Calculated properties

With GGA-PBEsol, we obtain for SrGe2 (strontium digermanide) in P-3m1 a bulk modulus K of 51 GPa.
Calculations on CInTa3 in Pm-3m with PET-OMAD-S (machine-learned potential) yield a bulk modulus K of 202 GPa.
Measurements on Ge (Fd-3m) find a bulk modulus of 77 GPa (298 K). With GGA-PBEsol, we obtain for diamond-cubic germanium a bulk modulus K of 68 GPa.
With PET-OMAD-S (machine-learned potential), we obtain for chalcopyrite ZnSiAs2 in I-42d a bulk modulus K of 71 GPa.
With GGA-PBEsol, we obtain for B8Hf3Sc in P6/mmm a bulk modulus K of 250 GPa.
Calculations on C15 LaNi2 in Fd-3m with LDA yield a bulk modulus K of 130 GPa.
Calculations on Al6TaV in Cmmm with GGA-PBE yield a bulk modulus K of 126 GPa.
With PET-OMat-S (machine-learned potential), we obtain for MoTaW2 in P4/mmm a bulk modulus K of 257 GPa.